Crystal; Space group; Method; Remark; Electron band mass [mₑ]
Sn2Mg2PAs3; No. 5; hybrid DFT (HSE06); -; 0.11
ordered MgSe0.5Te0.5; No. 166; DFT (r2SCAN); -; 0.26
SnPb4STe4; No. 160; DFT (r2SCAN); -; 0.16
AsP5; No. 8; rev-vdW-DF2; doubtful: the gap is so narrow that the bands may be inverted; 0.34